DFT results

amorphous SiO2 with 4.1 OH per nm², reaction C5H9O2* + H* → tBuCOOH at a full inhibitor layer of pivalic acid (bound by tBuCOOH + OH* → C5H9O2* + H2O; 2.8 per nm²), 1.45 nm² cell
functional: rev-vdW-DF2//r2SCAN+rVV10
remark: r2SCAN+rVV10 missed its lab check on layers' densities and losses; one patch of a glass that a learned potential made; the slab has a lower form
reaction energy (to the adsorbed products): 0.98 eV
reaction energy (to the separated products): 1.73 eV
desorption energy of the gaseous product: 0.75 eV